Relaxed structures from a DFT study of these cases:
- O on C's site with added H near the interface of SiO2 on the polar faces of 4H-SiC
- O on C's site near the interface of SiO2 on the polar faces of 4H-SiC

They can include metastable forms and reference structures, such as a clean host or a free molecule. Learned potentials proposed many of the starting structures, and made any amorphous part.

A periodic cell (C90H8O64Si120, charge +2), relaxed in r2SCAN:
282
Lattice="11.0972 0 0 -0.4268 11.089 0 -0.8096 0.6209 25.9901" pbc="T T T"
C 4.06 4.635 0.494
C 4.928 1.634 0.635
C 3.17 7.624 0.616
C 7.959 1.039 0.722
C 1.883 2.381 0.747
C 0.97 5.3 0.715
C 6.158 6.863 0.688
C 8.276 9.024 0.69
C 2.315 10.558 0.745
C 10.849 0.109 0.75
C 10.011 3.049 0.774
C 7.032 3.889 0.766
C 9.183 6.065 0.804
C 0.182 8.287 0.793
C 5.302 9.814 0.771
Si 2.753 5.853 1.148
Si 3.624 2.899 1.21
Si 7.034 10.318 1.245
Si 6.593 2.173 1.324
Si 5.737 5.131 1.272
Si 7.853 7.32 1.334
Si 4.876 8.083 1.312
Si 1.895 8.816 1.322
Si 4.03 11.041 1.338
Si 1.456 0.659 1.357
Si 0.602 3.578 1.363
Si 8.737 4.316 1.371
Si -0.226 6.584 1.42
Si 9.981 9.497 1.358
Si 9.633 1.362 1.475
C 2.749 5.843 3.118
C 1.465 0.666 3.248
C 6.594 2.151 3.223
C 3.617 2.898 3.151
C 5.728 5.112 3.184
C 7.875 7.318 3.226
C 4.878 8.07 3.207
C 1.903 8.803 3.222
C 9.999 9.519 3.25
C 7.034 10.309 3.179
C 4.033 11.034 3.229
C 9.601 1.386 3.32
C 0.616 3.608 3.253
C 8.735 4.356 3.254
C -0.222 6.57 3.282
Si 6.172 0.425 3.829
Si 3.18 1.177 3.825
Si 5.309 3.389 3.811
Si 2.337 4.127 3.795
Si 7.438 5.594 3.837
Si 4.447 6.34 3.804
Si 1.496 7.071 3.835
Si 6.591 8.569 3.817
Si 3.604 9.302 3.838
Si 0.208 1.894 3.901
Si 8.301 2.632 3.864
Si 10.444 4.843 3.876
Si 9.581 7.803 3.872
Si 0.617 10.024 3.861
Si 8.726 10.748 3.878
C 6.171 0.416 5.739
C 3.18 1.172 5.745
C 5.312 3.384 5.73
C 2.337 4.13 5.726
C 7.442 5.595 5.741
C 4.453 6.343 5.724
C 1.493 7.073 5.745
C 6.589 8.565 5.73
C 0.199 1.896 5.789
C 8.303 2.634 5.761
C 10.442 4.849 5.767
C 9.584 7.806 5.766
C 3.604 9.297 5.751
C 0.62 10.028 5.768
C 8.723 10.754 5.772
Si 6.595 2.142 6.317
Si 3.604 2.9 6.326
Si 5.731 5.117 6.344
Si 4.033 11.017 6.328
Si 1.474 0.665 6.385
Si 9.579 1.391 6.373
Si 0.635 3.627 6.37
Si 8.728 4.365 6.361
Si 2.763 5.848 6.371
Si -0.217 6.578 6.362
Si 7.866 7.328 6.351
Si 4.887 8.065 6.357
Si 1.902 8.796 6.377
Si 10.009 9.529 6.386
Si 7.018 10.273 6.377
C 5.727 5.116 8.245
C -0.212 6.582 8.249
C 7.862 7.334 8.238
C 1.475 0.671 8.292
C 9.572 1.393 8.259
C 6.592 2.134 8.25
C 3.607 2.893 8.281
C 0.647 3.627 8.262
C 8.729 4.357 8.254
C 2.761 5.84 8.284
C 4.885 8.07 8.268
C 1.909 8.8 8.282
C 10.01 9.536 8.282
C 7.013 10.282 8.285
C 4.031 11.014 8.281
Si 4.884 1.653 8.628
Si 6.993 3.875 8.833
Si 9.162 6.118 8.827
Si 7.879 0.908 8.908
Si 1.899 2.394 8.918
Si 10.039 3.107 8.851
Si 4.04 4.621 8.913
Si 1.051 5.349 8.911
Si 6.166 6.84 8.887
Si 3.189 7.567 8.916
Si 0.195 8.302 8.901
Si 8.299 9.045 8.902
Si 5.319 9.781 8.915
Si 2.316 10.524 8.909
Si -0.672 11.264 8.906
C 10.057 3.092 10.719
C 6.958 3.833 10.695
C 9.155 6.12 10.681
C 7.843 0.931 10.83
C 1.937 2.397 10.834
C 4.05 4.58 10.831
C 1.052 5.343 10.828
C 6.161 6.84 10.792
C 3.195 7.564 10.829
C 0.194 8.304 10.797
C 8.29 9.051 10.804
C 5.301 9.82 10.83
C 2.341 10.551 10.807
C -0.678 11.278 10.805
O 4.873 1.657 11.05
Si 8.739 4.356 11.116
Si 1.458 0.675 11.431
Si 5.771 5.107 11.414
Si -0.26 6.564 11.413
Si 7.881 7.304 11.406
Si 1.895 8.792 11.438
Si 10.009 9.544 11.414
Si 9.587 1.433 11.476
Si 6.676 2.195 11.518
Si 0.604 3.63 11.476
Si 2.756 5.844 11.476
Si 4.894 8.061 11.486
Si 7.023 10.277 11.465
Si 3.998 10.93 11.543
Si 3.547 2.952 11.571
C 8.73 4.337 12.84
C 1.47 0.679 13.278
C 5.812 5.084 13.284
C -0.291 6.537 13.313
C 7.897 7.273 13.299
C 1.874 8.801 13.307
C 10.012 9.561 13.28
C 7.017 10.282 13.345
C 9.578 1.454 13.449
C 6.605 2.177 13.397
C 0.561 3.627 13.422
C 2.78 5.86 13.376
C 4.915 8.06 13.421
C 4.016 10.99 13.412
C 3.584 2.917 13.475
Si 7.634 5.444 13.821
Si 8.363 2.886 13.916
Si 10.19 4.798 13.87
Si 1.413 7.076 13.92
Si 9.591 7.819 13.875
Si 0.609 10.046 13.912
Si 6.172 0.42 13.998
Si 3.146 1.144 13.992
Si 0.222 1.876 14.021
Si 5.347 3.428 13.996
Si 4.551 6.303 13.953
Si 6.662 8.525 13.993
Si 8.729 10.775 13.96
Si 2.229 4.21 14.077
Si 3.546 9.202 14.068
C 8.713 4.412 15.169
H 1.256 7.153 15.366
O 9.532 7.952 15.5
O 6.038 0.443 15.598
O 2.954 1.026 15.612
O 5.506 3.63 15.615
O 4.798 6.166 15.571
O 6.986 8.568 15.616
O 0.666 10.221 15.55
O 8.729 10.521 15.584
O 0.436 1.669 15.669
O 1.981 4.481 15.681
O 3.318 8.943 15.671
Si 8.483 9.011 16.169
Si 1.526 0.548 16.26
H 8.693 4.449 16.256
Si 5.182 4.921 16.559
H 10.417 1.808 17.147
Si 2.385 5.133 17.133
O 2.43 6.749 17.099
Si 3.072 8.243 17.147
Si 6.219 0.744 17.175
O 7.452 1.776 17.308
O 3.868 4.568 17.419
O 6.274 5.286 17.675
O 8.753 8.963 17.729
O 4.882 1.45 17.762
O 4.542 8.168 17.792
O 1.223 11.509 17.85
O 6.079 10.39 17.862
O 10.007 1.522 17.973
O 2.084 9.113 18.079
O 1.485 4.571 18.344
Si 8.596 2.155 18.396
O 8.718 3.779 18.501
O 8.949 6.482 18.697
Si 5.575 9.058 18.652
Si 8.388 7.982 18.965
Si 1.469 10.325 18.97
O 6.775 8.058 19.056
Si 4.555 2.211 19.167
O 2.993 2.602 19.282
Si 5.892 5.035 19.282
O 5.496 3.478 19.414
Si 8.712 5.075 19.484
O 0.047 10.015 19.65
Si 1.878 3.692 19.674
H 4.837 5.929 19.749
O 8.134 1.457 19.78
O 4.835 9.552 19.982
O 7.242 5.224 20.15
O 0.53 2.976 20.213
O 2.494 10.667 20.192
O 4.963 1.157 20.31
O 9.041 8.582 20.298
O 9.821 4.864 20.628
Si 4.049 10.759 20.69
Si 10.081 9.698 20.829
O 2.431 4.653 20.884
Si 8.655 1.171 21.281
Si -0.517 3.597 21.301
O 9.242 10.994 21.309
O 9.506 2.483 21.728
O 1.049 6.708 21.748
O -0.229 9.042 22.083
O 7.342 0.93 22.216
Si 1.644 5.257 22.175
O 4.518 10.653 22.236
O 0.405 4.225 22.502
Si 0.192 7.646 22.752
Si 5.619 11.518 23.071
O 9.962 6.804 23.195
O 2.527 5.524 23.508
O 5.217 1.566 23.833
O 1.137 7.918 24.049
O 8.826 4.466 24.094
O 4.105 3.702 24.215
O 9.767 2.035 24.309
O 5.085 5.987 24.307
O 3.937 8.18 24.26
O 6.683 8.242 24.268
O 2.393 10.118 24.326
O 8.709 10.373 24.323
O 6.158 10.653 24.316
O -0.003 11.233 24.322
O 2.612 1.589 24.359
Si 9.589 5.882 24.459
Si 3.679 5.18 24.591
Si 4.068 2.206 24.735
Si 2.442 8.561 24.75
Si 5.324 7.513 24.803
Si 7.318 9.666 24.822
Si 1.497 11.318 24.885
Si 9.631 11.626 24.869
Si 8.796 3.124 25.029
O 7.445 2.14 25.317
O -0.096 5.658 25.279
O 8.555 6.772 25.35
H 0.991 3.013 25.641
H 6.254 4.5 25.66
H -0.647 8.858 25.687
H 4.459 10.444 25.668

A periodic cell (C90H8O64Si120, charge +1, net moment 1 μB), relaxed in r2SCAN:
282
Lattice="11.0972 0 0 -0.4268 11.089 0 -0.8096 0.6209 25.9901" pbc="T T T"
C 4.05 4.631 0.498
C 4.921 1.63 0.641
C 3.16 7.621 0.62
C 7.949 1.037 0.731
C 0.961 5.298 0.72
C 6.148 6.859 0.695
C 8.265 9.023 0.696
C 10.839 0.109 0.756
C 1.875 2.378 0.752
C 10.001 3.047 0.779
C 7.021 3.885 0.773
C 9.172 6.062 0.809
C 0.172 8.285 0.796
C 5.293 9.812 0.777
C 2.307 10.556 0.75
Si 3.615 2.895 1.221
Si 2.743 5.849 1.158
Si 6.584 2.171 1.339
Si 5.727 5.126 1.284
Si 7.842 7.317 1.343
Si 4.867 8.08 1.322
Si 1.885 8.814 1.33
Si 7.023 10.317 1.26
Si 1.447 0.657 1.367
Si 0.593 3.575 1.372
Si 8.726 4.312 1.382
Si -0.236 6.581 1.425
Si 9.971 9.496 1.366
Si 4.022 11.039 1.351
Si 9.621 1.361 1.486
C 2.74 5.839 3.12
C 6.582 2.147 3.233
C 3.608 2.894 3.158
C 5.717 5.107 3.192
C 7.864 7.315 3.23
C 4.868 8.067 3.212
C 1.893 8.8 3.224
C 7.022 10.308 3.188
C 4.023 11.031 3.236
C 1.455 0.664 3.253
C 9.588 1.385 3.328
C 0.606 3.605 3.256
C 8.723 4.35 3.261
C -0.233 6.567 3.283
C 9.988 9.517 3.253
Si 3.171 1.174 3.841
Si 5.298 3.383 3.833
Si 2.327 4.122 3.808
Si 7.427 5.59 3.847
Si 4.438 6.336 3.814
Si 1.485 7.067 3.84
Si 6.581 8.567 3.828
Si 6.16 0.425 3.851
Si 0.197 1.892 3.91
Si 8.283 2.628 3.886
Si 10.432 4.84 3.883
Si 9.571 7.8 3.879
Si 3.594 9.3 3.851
Si 0.607 10.021 3.868
Si 8.715 10.747 3.89
C 5.299 3.378 5.746
C 2.328 4.123 5.728
C 7.431 5.593 5.746
C 4.444 6.338 5.727
C 1.481 7.067 5.742
C 6.58 8.563 5.735
C 6.157 0.414 5.755
C 3.17 1.169 5.752
C 0.185 1.894 5.792
C 8.277 2.627 5.781
C 10.428 4.845 5.767
C 9.574 7.804 5.768
C 3.595 9.295 5.752
C 0.61 10.025 5.769
C 8.713 10.753 5.777
Si 1.465 0.664 6.391
Si 9.565 1.392 6.386
Si 6.564 2.133 6.38
Si 3.594 2.892 6.362
Si 0.624 3.626 6.373
Si 8.715 4.359 6.372
Si 5.722 5.109 6.357
Si 2.752 5.841 6.373
Si -0.228 6.574 6.365
Si 7.856 7.325 6.359
Si 4.876 8.062 6.362
Si 1.894 8.791 6.377
Si 9.999 9.528 6.393
Si 7.007 10.275 6.39
Si 4.02 11.016 6.364
C -0.222 6.578 8.248
C 7.855 7.333 8.242
C 1.464 0.668 8.289
C 9.559 1.394 8.265
C 6.542 2.12 8.308
C 3.589 2.887 8.28
C 0.629 3.629 8.258
C 8.717 4.354 8.256
C 5.723 5.11 8.252
C 2.753 5.838 8.279
C 4.879 8.065 8.265
C 1.895 8.788 8.274
C 10.001 9.535 8.283
C 7.007 10.284 8.291
C 4.012 11.007 8.277
Si 4.818 1.632 8.846
Si 9.154 6.114 8.834
Si 7.864 0.918 8.933
Si 1.881 2.4 8.916
Si 10.026 3.109 8.857
Si 6.987 3.862 8.858
Si 4.031 4.611 8.906
Si 1.044 5.347 8.91
Si 6.159 6.835 8.892
Si 3.182 7.563 8.912
Si 0.185 8.298 8.9
Si 8.289 9.046 8.907
Si 5.306 9.783 8.907
Si 2.303 10.509 8.903
Si -0.679 11.265 8.909
O 4.509 1.535 10.668
C 10.051 3.103 10.724
C 7.01 3.878 10.713
C 9.168 6.134 10.688
C 7.901 0.925 10.847
C 1.887 2.41 10.829
C 4.058 4.575 10.817
C 1.055 5.346 10.824
C 6.162 6.843 10.794
C 3.196 7.562 10.823
C 0.187 8.299 10.793
C 8.287 9.055 10.806
C 5.301 9.827 10.815
C 2.304 10.506 10.797
C -0.667 11.275 10.802
Si 8.758 4.379 11.137
Si 1.458 0.67 11.416
Si 5.781 5.102 11.413
Si -0.253 6.572 11.408
Si 7.884 7.309 11.404
Si 1.884 8.784 11.425
Si 10.01 9.547 11.408
Si 9.61 1.434 11.478
Si 3.539 2.922 11.498
Si 0.595 3.634 11.471
Si 2.768 5.837 11.462
Si 4.898 8.072 11.472
Si 7.023 10.293 11.46
Si 3.969 10.947 11.464
Si 6.834 2.252 11.612
C 8.761 4.351 12.865
C 1.486 0.683 13.269
C 5.831 5.091 13.289
C -0.271 6.552 13.307
C 7.91 7.285 13.299
C 1.886 8.806 13.298
C 10.023 9.57 13.277
C 7.029 10.293 13.342
C 3.613 2.906 13.426
C 0.581 3.637 13.422
C 2.8 5.865 13.364
C 4.928 8.071 13.411
C 4.035 11.022 13.357
C 9.608 1.464 13.453
C 6.686 2.2 13.491
Si 7.66 5.458 13.833
Si 10.223 4.823 13.883
Si 4.567 6.312 13.941
Si 1.433 7.082 13.908
Si 9.606 7.83 13.867
Si 0.624 10.053 13.9
Si 6.186 0.439 13.985
Si 3.167 1.151 13.961
Si 0.245 1.884 14.012
Si 8.411 2.907 13.966
Si 5.369 3.426 13.984
Si 2.261 4.206 14.048
Si 6.673 8.539 13.983
Si 3.563 9.223 14.036
Si 8.743 10.789 13.953
C 8.775 4.465 15.197
H 1.275 7.151 15.353
O 9.547 7.962 15.496
O 0.682 10.226 15.542
O 6.014 0.402 15.591
O 2.977 1.03 15.588
O 5.472 3.641 15.612
O 4.802 6.186 15.568
O 6.995 8.574 15.612
O 8.739 10.53 15.581
O 0.458 1.677 15.667
O 2.034 4.474 15.664
O 3.335 8.964 15.65
Si 1.551 0.556 16.239
Si 8.493 9.018 16.157
H 8.766 4.525 16.282
Si 5.184 4.938 16.548
H 10.411 1.776 17.122
Si 2.4 5.144 17.113
O 2.435 6.762 17.084
Si 3.081 8.256 17.117
Si 6.212 0.736 17.154
O 7.443 1.774 17.293
O 3.883 4.604 17.441
O 6.285 5.292 17.665
O 8.757 8.964 17.72
O 1.667 0.427 17.835
O 4.878 1.444 17.754
O 4.544 8.178 17.782
O 6.087 10.397 17.869
O 10.001 1.516 17.958
O 2.091 9.118 18.062
O 1.49 4.582 18.323
Si 8.59 2.147 18.379
O 8.714 3.77 18.503
Si 5.579 9.061 18.644
O 8.948 6.476 18.688
Si 8.391 7.979 18.95
Si 1.477 10.33 18.95
O 6.778 8.058 19.051
Si 4.557 2.213 19.152
O 2.997 2.612 19.272
Si 5.892 5.036 19.265
O 5.503 3.476 19.401
Si 8.707 5.071 19.476
O 0.056 10.02 19.641
Si 1.879 3.705 19.653
H 4.839 5.927 19.742
O 8.132 1.45 19.767
O 4.843 9.552 19.979
O 7.239 5.225 20.142
O 0.53 2.986 20.191
O 2.499 10.666 20.179
O 4.962 1.162 20.302
O 9.053 8.573 20.283
O 9.814 4.863 20.625
Si 4.053 10.761 20.679
Si 10.087 9.693 20.815
O 2.426 4.661 20.871
Si 8.654 1.165 21.268
Si -0.516 3.595 21.286
O 9.237 10.984 21.295
O 9.513 2.473 21.713
O 1.041 6.703 21.75
O -0.23 9.037 22.075
O 7.342 0.931 22.209
Si 1.641 5.253 22.17
O 4.517 10.658 22.228
O 0.405 4.216 22.49
Si 0.185 7.643 22.754
Si 5.617 11.521 23.067
O 9.955 6.802 23.199
O 2.523 5.515 23.503
O 5.211 1.567 23.829
O 1.131 7.915 24.047
O 8.821 4.461 24.095
O 4.1 3.699 24.221
O 9.752 2.031 24.311
O 5.075 5.986 24.309
O 3.928 8.179 24.265
O 6.67 8.244 24.275
O 2.38 10.115 24.33
O 8.702 10.371 24.329
O 6.154 10.654 24.31
O -0.011 11.237 24.328
O 2.61 1.584 24.363
Si 9.58 5.879 24.464
Si 3.67 5.176 24.598
Si 4.065 2.202 24.743
Si 5.313 7.51 24.813
Si 2.432 8.559 24.758
Si 7.308 9.667 24.83
Si 1.489 11.318 24.895
Si 9.622 11.625 24.878
Si 8.786 3.122 25.038
O 7.433 2.139 25.324
O -0.104 5.66 25.281
O 8.539 6.763 25.352
H 0.984 3.011 25.647
H 6.243 4.494 25.668
H -0.659 8.858 25.69
H 4.451 10.443 25.674

A periodic cell (C90H8O64Si120, charge +2), relaxed in HSE06:
282
Lattice="11.0972 0 0 -0.4268 11.089 0 -0.8096 0.6209 25.9901" pbc="T T T"
C 4.059 4.635 0.51
C 3.168 7.625 0.634
C 7.963 1.046 0.738
C 4.933 1.634 0.655
C 0.968 5.3 0.729
C 6.155 6.864 0.709
C 8.274 9.03 0.71
C 10.85 0.113 0.776
C 1.885 2.381 0.77
C 10.012 3.051 0.802
C 7.032 3.891 0.787
C 9.185 6.068 0.813
C 0.182 8.29 0.815
C 5.305 9.817 0.789
C 2.317 10.56 0.768
Si 3.627 2.899 1.228
Si 2.751 5.853 1.167
Si 6.596 2.175 1.347
Si 5.735 5.131 1.289
Si 7.853 7.322 1.348
Si 4.875 8.085 1.329
Si 1.895 8.818 1.343
Si 7.035 10.326 1.266
Si 1.457 0.661 1.38
Si 0.605 3.579 1.386
Si 8.738 4.32 1.391
Si -0.226 6.584 1.439
Si 9.98 9.499 1.377
Si 4.033 11.043 1.358
Si 9.634 1.364 1.5
C 2.75 5.844 3.13
C 6.595 2.152 3.242
C 3.619 2.899 3.166
C 5.728 5.114 3.199
C 7.876 7.319 3.239
C 4.878 8.072 3.221
C 1.904 8.805 3.238
C 7.035 10.311 3.194
C 4.035 11.035 3.246
C 1.467 0.667 3.267
C 9.602 1.387 3.341
C 0.618 3.609 3.272
C 8.736 4.359 3.27
C -0.221 6.571 3.298
C 9.999 9.52 3.266
Si 6.173 0.426 3.843
Si 3.182 1.179 3.839
Si 5.31 3.391 3.825
Si 2.339 4.128 3.809
Si 7.438 5.596 3.847
Si 4.447 6.342 3.815
Si 1.497 7.072 3.847
Si 6.592 8.571 3.827
Si 0.21 1.895 3.916
Si 8.302 2.634 3.878
Si 10.445 4.845 3.889
Si 9.581 7.803 3.884
Si 3.605 9.304 3.852
Si 0.617 10.024 3.874
Si 8.726 10.749 3.893
C 6.172 0.416 5.749
C 5.313 3.384 5.739
C 2.339 4.13 5.735
C 7.442 5.596 5.749
C 4.454 6.344 5.731
C 6.59 8.566 5.736
C 3.182 1.173 5.756
C 0.201 1.897 5.799
C 8.303 2.634 5.771
C 10.443 4.849 5.776
C 1.495 7.073 5.752
C 9.585 7.806 5.773
C 3.606 9.298 5.76
C 0.621 10.028 5.778
C 8.724 10.754 5.782
Si 6.595 2.142 6.324
Si 3.606 2.9 6.334
Si 5.731 5.118 6.348
Si 4.035 11.018 6.336
Si 1.476 0.665 6.391
Si 9.58 1.391 6.377
Si 0.637 3.628 6.374
Si 8.729 4.365 6.365
Si 2.764 5.848 6.376
Si -0.216 6.579 6.365
Si 7.866 7.329 6.354
Si 4.888 8.066 6.361
Si 1.904 8.796 6.382
Si 10.01 9.529 6.391
Si 7.019 10.273 6.383
C 5.727 5.116 8.245
C -0.209 6.582 8.249
C 7.862 7.335 8.237
C 1.477 0.67 8.294
C 9.573 1.392 8.259
C 6.592 2.132 8.253
C 3.609 2.892 8.284
C 0.649 3.627 8.262
C 8.73 4.356 8.256
C 2.763 5.84 8.285
C 4.886 8.07 8.268
C 1.91 8.8 8.284
C 10.011 9.536 8.283
C 7.014 10.281 8.287
C 4.032 11.014 8.285
Si 4.885 1.653 8.634
Si 10.042 3.105 8.846
Si 6.993 3.874 8.827
Si 9.164 6.119 8.821
Si 7.881 0.908 8.908
Si 1.9 2.394 8.917
Si 4.042 4.62 8.911
Si 1.053 5.348 8.91
Si 6.168 6.84 8.884
Si 3.19 7.566 8.914
Si 0.197 8.301 8.898
Si 8.3 9.044 8.9
Si 5.321 9.78 8.914
Si 2.317 10.523 8.908
Si -0.671 11.263 8.904
C 10.06 3.088 10.711
C 6.957 3.832 10.685
C 9.158 6.12 10.671
C 7.844 0.929 10.825
C 1.938 2.396 10.829
C 4.052 4.579 10.825
C 1.054 5.34 10.821
C 6.162 6.84 10.785
C 3.198 7.563 10.823
C 0.196 8.302 10.791
C 8.291 9.05 10.797
C 5.302 9.819 10.825
C 2.343 10.55 10.802
C -0.678 11.277 10.799
O 4.874 1.655 11.037
Si 8.74 4.353 11.093
Si 1.458 0.673 11.421
Si 5.773 5.107 11.402
Si -0.258 6.562 11.402
Si 7.883 7.301 11.394
Si 1.897 8.791 11.428
Si 10.011 9.541 11.402
Si 9.588 1.431 11.469
Si 6.676 2.194 11.508
Si 0.605 3.628 11.468
Si 2.758 5.841 11.465
Si 4.896 8.061 11.478
Si 7.025 10.276 11.456
Si 4 10.931 11.536
Si 3.55 2.95 11.562
C 8.732 4.332 12.815
C 1.471 0.677 13.266
C 5.816 5.083 13.27
C -0.288 6.53 13.297
C 7.899 7.267 13.283
C 1.877 8.798 13.295
C 10.014 9.557 13.265
C 7.018 10.28 13.334
C 9.577 1.451 13.436
C 6.606 2.176 13.384
C 0.561 3.624 13.41
C 2.784 5.858 13.362
C 4.918 8.059 13.409
C 4.018 10.989 13.405
C 3.585 2.916 13.465
Si 10.19 4.794 13.846
Si 7.638 5.439 13.797
Si 8.365 2.885 13.892
Si 4.555 6.301 13.936
Si 1.415 7.072 13.903
Si 9.593 7.814 13.854
Si 0.611 10.044 13.895
Si 8.73 10.768 13.944
Si 6.175 0.421 13.99
Si 3.144 1.142 13.981
Si 0.222 1.872 14.007
Si 5.35 3.429 13.982
Si 6.667 8.522 13.974
Si 2.229 4.21 14.063
Si 3.547 9.199 14.056
C 8.715 4.409 15.135
H 1.259 7.145 15.348
O 9.537 7.942 15.477
O 0.665 10.218 15.529
O 6.05 0.456 15.588
O 2.946 1.023 15.597
O 5.511 3.637 15.596
O 4.804 6.163 15.551
O 6.994 8.558 15.592
O 8.734 10.505 15.564
O 0.433 1.661 15.653
O 1.977 4.486 15.662
O 3.318 8.939 15.657
Si 8.488 8.997 16.145
Si 1.521 0.541 16.241
H 8.699 4.445 16.221
Si 5.181 4.921 16.54
H 10.409 1.818 17.129
Si 2.384 5.138 17.112
O 2.432 6.752 17.073
Si 3.067 8.246 17.134
Si 6.218 0.748 17.168
O 7.454 1.768 17.319
O 3.864 4.57 17.393
O 6.263 5.282 17.665
O 8.752 8.94 17.703
O 4.884 1.461 17.75
O 4.527 8.185 17.795
O 1.218 11.492 17.83
O 6.062 10.394 17.852
O 10.011 1.543 17.96
O 2.066 9.101 18.063
O 1.493 4.588 18.332
Si 8.6 2.158 18.397
O 8.705 3.781 18.498
Si 5.57 9.066 18.649
O 8.94 6.476 18.707
Si 8.383 7.979 18.952
O 6.772 8.067 19.041
Si 1.466 10.316 18.957
Si 4.543 2.217 19.153
O 2.984 2.61 19.265
Si 5.876 5.036 19.269
O 5.476 3.484 19.408
Si 8.695 5.069 19.487
Si 1.878 3.707 19.66
H 4.824 5.935 19.734
O 0.053 10.015 19.657
O 8.157 1.462 19.784
O 4.851 9.561 19.987
O 7.223 5.223 20.14
O 0.528 2.997 20.193
O 2.502 10.654 20.169
O 4.946 1.162 20.293
O 9.04 8.588 20.276
O 9.792 4.845 20.639
Si 4.05 10.764 20.681
Si 10.082 9.688 20.825
O 2.433 4.658 20.874
Si 8.667 1.164 21.285
Si -0.514 3.592 21.296
O 9.238 10.977 21.311
O 9.536 2.46 21.737
O 1.056 6.699 21.763
O -0.239 9.018 22.077
O 7.346 0.935 22.212
Si 1.653 5.247 22.174
O 4.518 10.674 22.227
O 0.414 4.217 22.488
Si 0.197 7.636 22.763
Si 5.623 11.525 23.068
O 9.976 6.792 23.222
O 2.534 5.498 23.51
O 5.223 1.565 23.846
O 8.827 4.466 24.13
O 1.145 7.92 24.052
O 4.123 3.701 24.242
O 9.758 2.035 24.338
O 5.079 5.994 24.327
O 3.936 8.186 24.285
O 6.68 8.246 24.301
O 6.164 10.653 24.307
O 2.623 1.589 24.385
O 2.385 10.12 24.351
O 8.713 10.377 24.357
O -0.002 11.249 24.351
Si 9.593 5.879 24.486
Si 3.681 5.176 24.605
Si 4.079 2.204 24.753
Si 5.319 7.517 24.826
Si 2.439 8.564 24.768
Si 7.315 9.674 24.84
Si 1.499 11.325 24.91
Si 9.631 11.63 24.898
Si 8.795 3.124 25.062
O -0.099 5.661 25.313
O 7.446 2.145 25.357
O 8.562 6.77 25.376
H 0.992 3.011 25.665
H 6.253 4.501 25.682
H -0.647 8.863 25.71
H 4.465 10.448 25.686
